DFT results

In-Ga-Zn oxide (amorphous, 1:3:6 metal atomic ratio), Zn atom (neighbours O at 1.91, 1.93, 1.94 and 2.03 Å; H at 1.76 Å; nearest metal Zn at 2.98 Å; 1.76 Å from the defect) at interstitial H (charge 0; as H on metal; nearest metals Zn at 1.8 Å, Zn at 1.8 Å, Zn at 2.1 Å, Zn at 2.4 Å and Ga at 3.0 Å) by r2SCAN (remark: a learned potential made the glass; the structure isn't a minimum in HSE06; this form is never the stable one in HSE06) => s-orbital spin population in the atom's PAW sphere -0.010 electrons, p-orbital spin population in the atom's PAW sphere -0.010 electrons, n_d↑ − n_d↓ in the atom's PAW sphere 0.096 electrons
Ga dangling bond (backed by three N) with added OH near the interface of Al2SiO5 on GaN(0001), 0.8 Å into the GaN from its (0001) gallium-face interface with Al2SiO5 (interface 1) by r2SCAN (remark: one site in one model; the site was built around H, so may be tight; a lower structure may be missing; the passivant also bonds to other atoms; not checked against measurements) => binding energy (positive if bound) relative to a free OH radical, charge 0 before and after 4.33 eV, binding energy (positive if bound) relative to a free OH radical (Fermi level at the VBM of GaN) 2.10 eV, binding energy (positive if bound) relative to a free OH radical (Fermi level at mid-gap of GaN) 3.28 eV, binding energy (positive if bound) relative to a free OH radical (Fermi level at the CBM of GaN) 4.33 eV
bare a-InGaZnO4 surface, reacted acetic acid (split into C2H3O2 (on In and Zn) and H (on O)), adsorbate coverage of 0.86 per nm² by r²SCAN on r²SCAN+rVV10 geometries (remark: one small patch, and a learned potential made the glass; other products may be lower) => adsorption-induced vacuum level shift ΔE_vac (relative to the surface without adsorbate) -0.87 eV
H_i in a stack of amorphous Al2O3 between Mo(110) electrodes at 6.2 excess O per square nanometre, depth in electrode 3.3 Å (from interface 1), sheet density 8.9×10¹³ cm⁻² by HSE06 (remark: one site in one model) => Bader partial charge of H -0.54 e
gaseous PdCl2(PMe3), name: dichloro(trimethylphosphine)palladium by ωB97M-V//ωB97X-D3(BJ) => contribution of chlorine 3p atomic orbitals to the molecular orbital that loses an electron on vertical ionization 52 %, contribution of palladium 4d atomic orbitals to the molecular orbital that loses an electron on vertical ionization 48 %, RMS radius of the vertically ionized orbital 1.9 Å
polar orthorhombic (Pca21) ZrO2, (111) film at +1% biaxial strain, single domain, axis 1 the long one and 3 along the polarization as counted from fluorite by LDA (remark: not checked against measurements) => elastic stiffness C11 379 GPa, elastic stiffness C22 388 GPa, elastic stiffness C33 373 GPa, elastic stiffness C23 128 GPa, elastic stiffness C13 118 GPa, elastic stiffness C12 151 GPa
α-Ga2O3 [R-3c, #167], Zn-on-Ga substitution by r²SCAN with HSE06 band edges + a polaron self-interaction correction (remark: may be too deep; the host's gap may be too narrow; the carriers probably lie mostly on the host's atoms; this method missed its lab check) => acceptor ionization energy (0/−) 1.43 eV, (0/−) charge transition level below the CBM 3.21 eV [lab value: Ga2O3 (β, C2/m): defect level above the valence band 0.79 eV (film, for Zn, deep acceptor, Zn on Ga site, Mg-Zn co-doped, optical absorption)]
the gas-phase dissociative electron attachment e⁻ + CFClBr2 → CClBr2⁻ + F by r²SCAN-D4//ωB97X-D3(BJ) (remark: not checked against measurements) => reaction threshold energy from thermochemistry at 0 K 2.17 eV
amorphous indium gallium zinc oxide (In:Ga:Zn = 4:1:1 in atomic ratio) with interstitial chlorine, at a site where it rests at charge -1 as a chloride ion, with Cl bonded to Ga at 2.57 Å, Zn at 2.72 Å, Zn at 2.82 Å, In at 2.82 Å, Fermi level at the conduction band minimum, against ½Cl2 by r2SCAN (remark: a learned potential made the glass; not checked against measurements; one site in one model) => defect formation energy E^f[X^q] for q = -1 -0.85 eV
gaseous Si(tBu)F2, name: (tert-butyl)difluorosilicon by ωB97X-D3(BJ) => ZPVE 3.484 eV
reactant complex of the gas-phase oxidative addition Rh(acac) + HCl → RhH(acac)Cl, triplet; acac: acetylacetonate by ωB97M-V//ωB97X-D3(BJ) (remark: not checked against measurements; a ground state's spin is unsure) => ΔH_298 with respect to the isolated reactants -56.5 kJ mol⁻¹
CH3CC adsorbate on CoSi2(111), Si-terminated by rev-vdW-DF2 => d_min(C–Si), adsorbate C to surface Si 1.79 Å, d_min(C–Co), adsorbate C to surface Co 1.94 Å, max. C-C bond length (adsorbate) 1.51 Å, C–H bond distance in the adsorbate 1.10 Å
rutile GeO2 [P42/mnm], interstitial Si by HSE06 (remark: a lower state may be missing; the host's gap may be too narrow; this method missed its lab check) => (4+/2+) charge transition level above the VBM 2.85 eV, (4+/2+) charge transition level below the CBM 0.96 eV
thermal ALD of Ni2Si on Ni-terminated δ-Ni2Si(100) (axes b < a < c) from NiCp(NO), then SiCl4, then H2, doses: 10 Pa for 2 s then 100 Pa for 10 s then 100 Pa for 10 s, with 5 s purges by a mean-field microkinetic model on rev-vdW-DF2 (worse than guessing on published processes) (remark: this model missed its lab check; the precursor already loosens a ligand as it lands; the model has no sink for the precursor's carbon, so any that stays limits growth; self-limited growth, off the film's composition) => net number of Ni atoms deposited per unit area per cycle at 400 °C 5.8 atoms/nm², net number of Si atoms deposited per unit area per cycle at 400 °C 1.9 atoms/nm²
the reaction cyclo[C(CCH2)CCHCHCH]* → cyclo[C(CCH)CCHCHCH]* + H* on Al/Ni-terminated NiAl(110) by RPBE//rev-vdW-DF2 (remark: not checked against measurements) => Δ_rE for separately adsorbed species 0.18 eV
rocksalt-structured AlN with substitutional Gd at a cation fraction of 25%, zero external stress, random alloy modelled by one Al36Gd12N48 SQS by LDA (remark: the same calculation in r2SCAN+rVV10 missed its lab check) => energy referenced to the wurtzite polymorph 309.7 meV per formula unit
F-43m InP with [S_P] = 1.2×10²¹ cm⁻³ (6.25% of P sites), without spin-orbit coupling, r2SCAN+rVV10 cell size and shape kept as before doping, periodically spaced neutral dopants by LAK on r²SCAN geometries (remark: not checked against measurements; the band is ill-defined at some k-points; the sampled k-points may miss some valleys) => E_F relative to the CB edge 0.900 eV
surface-hydroxylated (0001) α-Al2O3 (areal density of bridging OH = 15.3 nm⁻²), O atom (in C2H6AlO3; bonded to H, O and Al; donating an H bond to O) of the adsorbed product of the step O-AlMe2* + O3 → O-AlMe(CH2-OOOH)* (earlier: AlMe3 monomer binds at O-H and loses Me as CH4), adsorbate coverage of 0.73 per nm² by r²SCAN ΔSCF on r²SCAN+rVV10 geometries (remark: not checked against measurements; the product may have lower forms) => chemical shift ΔE_b of the oxygen 1s binding energy relative to oxygen bonded to oxygen in O3 vapour -4.13 eV, O 1s XPS shift, initial-state part (ref. O bonded to O in O3 gas) -2.09 eV, final-state contribution ΔE_final to the O 1s BE shift from O bonded to a neighboring O in gaseous O3 -2.04 eV
alpha-quartz SiO2, Nb-on-Si substitution, charge 0, spin 1/2, about C2 symmetry, nucleus: O with 1 Si at 1.61 Å and 1 Nb at 1.90 Å, 1.9 Å from the atom with the most spin, mean of 2 alike by r²SCAN on HSE06 geometries (remark: in a test radical the isotropic part was over 25% off the all-electron value) => ¹⁷O isotropic hyperfine coupling constant 0.05 MHz, anisotropic ¹⁷O hyperfine coupling constant b (A∥ = a + 2b) -6.25 MHz
gas-phase reaction Ti(NHtBu)(OMe)3 → Ti(NH2)(OMe)3 + Me2C=CH2 by transition-state theory on PBE0-D3(BJ) (remark: not checked against measurements) => log10(k∞/s⁻¹) at 200 °C -17.6, log10(k∞/s⁻¹) at 300 °C -12.1, log10(k∞/s⁻¹) at 400 °C -8.3
an extra N atom in amorphous Ti42Si8N50, in one cell, at the most stable site, with nearby atoms Si 1.84, Ti 2.00, Ti 2.03, Ti 2.12, Ti 2.20 Å away, without zero-point energy by PBEsol on rescaled r²SCAN geometries (remark: not checked against measurements; a learned potential made the glass) => dissolution energy per atom from gaseous N2 at the most stable site -2.38 eV
Mn at the symmetric Σ9 (221)[1-10] tilt GB in Ir (fcc), on Ir sites, solute coverage 2.25 atoms/nm² by r2SCAN => shortest Mn–Ir interatomic distance 2.65 Å, Bader charge on the manganese solute 1.05 e, Δδ_n (normal expansion, relative to clean GB) -0.02 Å, magnetic moment at the Mn solute site 3.53 μB
HfO2 [Pca21], vacancy of O next to interstitial H, in its lowest form at each charge by DD-r²SCAN (remark: not checked against measurements) => min eig(P_ij), elastic dipole tensor, q = -1, E_F − E_VBM = 0 (positive for expansion) -0.8 eV, middle eigenvalue of the elastic dipole tensor, charge state -1, E_F at the valence band maximum (positive for lattice expansion) 2.1 eV, elastic dipole tensor, max. principal value (q = -1, E_F at VBM, > 0 for expansion) 4.2 eV
isolated system of one neutral sulfur atom and one neutral ruthenium atom, lowest-lying electronic state obtained by scalar-relativistic r²SCAN => energy difference ΔE between the second-lowest and lowest electronic configurations found at a separation of 0.25 Å 0.07 eV, energy difference ΔE between the second-lowest and lowest electronic configurations found at a separation of 0.3 Å 0.09 eV, energy difference ΔE between the second-lowest and lowest electronic configurations found at a separation of 0.35 Å 0.50 eV, energy difference ΔE between the second-lowest and lowest electronic configurations found at a separation of 0.4 Å 0.88 eV, energy difference ΔE between the second-lowest and lowest electronic configurations found at a separation of 0.45 Å 0.50 eV, energy difference ΔE between the second-lowest and lowest electronic configurations found at a separation of 0.5 Å 0.42 eV
Te at the Σ5 (310)[001] symmetric tilt grain boundary in fcc Ag, one solute atom per 1.07 nm² by RPBE (remark: only its sign in r2SCAN was checked against measurements) => free-surface minus interface segregation energy per solute atom (Rice-Wang, negative = embrittling), with the solute at its as-cleaved surface site -0.57 eV
polar orthorhombic (Pca21) HfO2 with V on 3.12% of the cation sites and N on 1.56% of the anion sites, stress-free, one quasi-random Hf31VO63N cell by PBEsol (remark: not checked against measurements) => VRH bulk modulus 191 GPa, isotropic aggregate shear modulus, (G_V + G_R)/2 105 GPa
isolated system of one neutral magnesium atom and one neutral zinc atom, lowest-lying electronic state obtained by scalar-relativistic r²SCAN => ε_HOMO(R = 0.5 Å) -4.63 eV, ε_HOMO(R = 0.6 Å) -5.19 eV, ε_HOMO(R = 0.7 Å) -5.30 eV, ε_HOMO(R = 0.8 Å) -5.39 eV, ε_HOMO(R = 0.9 Å) -4.83 eV, ε_HOMO(R = 1 Å) -4.50 eV
process H2O2 + Si(OH)(OSiH3)3 → Si(OH)(OOH)(OSiH3)2 + SiH3(OH) in the aqueous phase, purely implicit solvation in pure water, undissociated molecules at 1 M by r²SCAN-D4/SMD//B3LYP-D4 (remark: checked against only a few measurements) => change in Gibbs energy on reaction at 25 °C 26.4 kJ mol⁻¹
monoclinic HfO2 (P21/c) missing 1.56% of its O atoms, with the resulting vacancies uncompensated, pseudomorphic to the polar phase's (001) plane biaxially strained by 0%, adopting its own minimum-energy orientation, Hf32O63 cell by r²SCAN+rVV10 (remark: not checked against measurements) => pseudocubic short-axis length 5.017 Å, second-longest pseudocubic lattice parameter 5.230 Å, length of the longest pseudocubic cell edge 5.233 Å
Rh [Fm-3m], Ti on Rh's site at the 1/2⟨110⟩ edge dislocation, Burgers vector 1/2⟨110⟩, line along ⟨112⟩, glide plane (111), one defect per 9.3 Å of line by PBEsol => Ti nearest-neighbour distance at the dislocation core 2.59 Å, q_Löwdin(Ti) at the dislocation core 0.42 e, separation between the most favourable binding site and the centre of the dislocation core 3.7 Å, Voronoi excess volume of its most favourable core site before segregation 4.6 %
N replacing O in the Mo(110)/m-HfO2(010)/Mo(110) MIM stack, 1.4 Å from the terminating plane of the electrode at interface 1, local bonding 2 Hf + 2 Mo, density per area 9.4×10¹³ cm⁻² by r2SCAN (remark: one site in one model; only its sign was checked against measurements) => Δφ_bn (positive if EWF rises) 0.07 eV
amorphous HfF4, reaction Hf* + 4 F* + 4 Al(CH3)3(g) → Hf vacancy + Hf(CH3)4(g) + 4 AlF(CH3)2(g) at a top Hf atom (originally bonded to 6 F), surface unit cell of 1.39 nm² by rev-vdW-DF2//r²SCAN+rVV10 (remark: r2SCAN+rVV10 missed its lab check on which materials etch; one site of one small amorphous model) => energy of the overall reaction per atom removed 3.43 eV